Formula	System	Method	Remark	Electron collisional ionisation rate coefficient in a Maxwellian plasma with kT_e = 2 eV [m³/s]	Electron collisional ionisation rate coefficient in a Maxwellian plasma with kT_e = 3 eV [m³/s]	Electron collisional ionisation rate coefficient in a Maxwellian plasma with kT_e = 5 eV [m³/s]	Electron collisional ionisation rate coefficient in a Maxwellian plasma with kT_e = 10 eV [m³/s]
gaseous HfH(NMe2)2	name: bis(dimethylamido)hydridohafnium	binary-encounter-Bethe (BEB) theory on G0W0 levels//ωB97X-D3(BJ)	not checked against measurements	2e-15	9.9e-15	4.5e-14	1.9e-13
gaseous GeEtCl	name: chloro(ethyl)germanium	binary-encounter-Bethe (BEB) theory on G0W0 levels//ωB97X-D3(BJ)	not checked against measurements	4.6e-16	3.5e-15	2.1e-14	1e-13
gaseous ScCl2Br	name: bromodichloroscandium	binary-encounter-Bethe (BEB) theory on G0W0 levels//ωB97X-D3(BJ)	not checked against measurements	3.2e-16	3.1e-15	2.1e-14	1.1e-13
gaseous MoO2Cl(NMe2)	name: chloro(dimethylamido)dioxomolybdenum	binary-encounter-Bethe (BEB) theory on G0W0 levels//ωB97X-D3(BJ)	not checked against measurements	3e-16	2.9e-15	2.1e-14	1.2e-13
gaseous BMe2(SiCl3)	name: dimethyl(trichlorosilyl)borane	binary-encounter-Bethe (BEB) theory on G0W0 levels//ωB97X-D3(BJ)	not checked against measurements	3.6e-16	3.6e-15	2.7e-14	1.5e-13
gaseous CdCl2	name: cadmium dichloride	binary-encounter-Bethe (BEB) theory on G0W0 levels//ωB97X-D3(BJ)	not checked against measurements	2.1e-16	2e-15	1.4e-14	7.7e-14
gaseous SnMe(OH)	name: hydroxo(methyl)tin	binary-encounter-Bethe (BEB) theory on G0W0 levels//ωB97X-D3(BJ)	not checked against measurements	4.7e-16	3.1e-15	1.7e-14	7.7e-14
gaseous CrF5	name: chromium pentafluoride	binary-encounter-Bethe (BEB) theory on G0W0 levels//ωB97X-D3(BJ)	not checked against measurements	2e-17	3.6e-16	4.4e-15	3.6e-14